Computed values

When InGaPSb (space group Pmm2, No. 25) ((001) in-plane biaxial strain of -2.4%, no out-of-plane cell relaxation) is calculated with PET-OMAD-S+D3(BJ) (machine-learned potential), the lowest optical phonon at the zone centre (negative if imaginary) is 37.55 cm⁻¹.

When scandium gallium aluminum nitride (ScGaAl2N4) (space group P4mm, No. 99) (ε = -3% along [100], all other strain components zero) is calculated with PBE, the lowest optical phonon at the zone centre (negative if imaginary) is 152.8 cm⁻¹.

When cobalt palladium nickel germanide (CoPdNi2Ge4) (space group Pm, No. 6) is calculated with MACE-MPA-0 (machine-learned potential), the lowest optical phonon at the zone centre (negative if imaginary) is 90.40 cm⁻¹.

When Fe3Ni3AlSb (space group Amm2) is calculated with SevenNet-l3i5 (machine-learned potential), the lowest optical phonon at the zone centre (negative if imaginary) is 85.27 cm⁻¹.

We ran PET-OMat-S (machine-learned potential) on manganese copper fluoride (Mn3CuF8) (space group P-42m, No. 111) and found that its lowest optical phonon at the zone centre (negative if imaginary) is -99.59 cm⁻¹.

We ran MACE-MPA-0 (machine-learned potential) on Ti3Co3GeSi2 (space group P-62m) and found that its lowest optical phonon at the zone centre (negative if imaginary) is 97.63 cm⁻¹.

When the Fe-Co-Pt-Ni compound FeCoPt3Ni3 (space group Pmm2, No. 25) is calculated with PET-OMat-S (machine-learned potential), the lowest optical phonon at the zone centre (negative if imaginary) is 86.04 cm⁻¹.

We ran PET-OMat-S (machine-learned potential) on lithium manganese oxide (LiMn2O4) (space group Imma, No. 74) (remark: not the ground state) and found that its lowest optical phonon at the zone centre (negative if imaginary) is 117.2 cm⁻¹.

When Pb2ZrRuO6 (space group I4/m) is calculated with MACE-MPA-0 (machine-learned potential), the lowest optical phonon at the zone centre (negative if imaginary) is -53.18 cm⁻¹.

We ran Stillinger-Weber (force field) on HgZn7S6Te2 (space group P3m1, No. 156) and found that its lowest optical phonon at the zone centre (negative if imaginary) is 26.73 cm⁻¹.

We ran TPSS on SiSn (space group P6_3mc, No. 186) (+0.5% (0001) biaxial strain) and found that its lowest optical phonon at the zone centre (negative if imaginary) is 43.74 cm⁻¹.

We ran PBEsol on aluminum gallium nitride (Al3GaN4) (space group Pm-3m, No. 221) (12 GPa) and found that its lowest optical phonon at the zone centre (negative if imaginary) is 238.7 cm⁻¹.

We ran PBE on rutile GeO2 (space group P42/mnm) (+2% biaxial strain in the (100) plane, other dimensions held) and found that its lowest optical phonon at the zone centre (negative if imaginary) is 166.5 cm⁻¹.

When monoclinic NaOH (+0.75% (010) biaxial strain) is calculated with PBEsol, the lowest optical phonon at the zone centre (negative if imaginary) is -343.5 cm⁻¹, the mean electronic relative permittivity is 2.433 and the long-wavelength refractive index (mean over directions) is 1.560. When unstrained NaOH (orthorhombic, Cmcm) is measured, the refractive index is 1.457 (at 589 nm, least principal value).

When the Au-Ag-Cd compound AuAg2Cd (space group Fm-3m, No. 225) is calculated with PBEsol, the lowest optical phonon at the zone centre (negative if imaginary) is 100.1 cm⁻¹.

We ran PBE on Ti4TeSe3 (space group P-6m2) and found that its lowest optical phonon at the zone centre (negative if imaginary) is 93.83 cm⁻¹.

We ran PET-OMat-S (machine-learned potential) on lonsdaleite-type Sn and found that its lowest optical phonon at the zone centre (negative if imaginary) is 30.33 cm⁻¹.

When CuPt-ordered Ga2PAs is calculated with GFN1-xTB (tight binding), the lowest optical phonon at the zone centre (negative if imaginary) is 58.88 cm⁻¹.

When the Pt-Fe-Ni compound Pt3Fe2Ni (space group Pmm2, No. 25) is calculated with MACE-MPA-0 (machine-learned potential), the lowest optical phonon at the zone centre (negative if imaginary) is 55.33 cm⁻¹.

We ran r2SCAN on cubic Rb2SiF6 and found that its lowest optical phonon at the zone centre (negative if imaginary) is 84.35 cm⁻¹, its mean electronic relative permittivity is 1.885, its long-wavelength refractive index (mean over directions) is 1.373 and its birefringence (extraordinary less ordinary index) is 0.000. As measured, Rb2SiF6 (Fm-3m) has a refractive index of 1.3534 (at 589 nm).

We ran PBEsol on cesium silver magnesium selenide (CsAgMgSe2) (space group P-4m2, No. 115) and found that its lowest optical phonon at the zone centre (negative if imaginary) is -64.15 cm⁻¹.

We ran PBE on lithium thallium indium fluoride (LiTl2InF6) (space group Fm-3m, No. 225) (under uniaxial strain of +2% in the [001] direction) and found that its lowest optical phonon at the zone centre (negative if imaginary) is 41.98 cm⁻¹, its mean electronic relative permittivity is 3.066, its long-wavelength refractive index (mean over directions) is 1.751 and its birefringence (extraordinary less ordinary index) is -0.003.

We ran MACE-MPA-0 (machine-learned potential) on CdHgSTe (space group R3m, No. 160) and found that its lowest optical phonon at the zone centre (negative if imaginary) is 22.96 cm⁻¹.

When InGaPAs (space group P3m1, No. 156) (-0.8% (0001) biaxial strain) is calculated with PBEsol, the lowest optical phonon at the zone centre (negative if imaginary) is 48.94 cm⁻¹.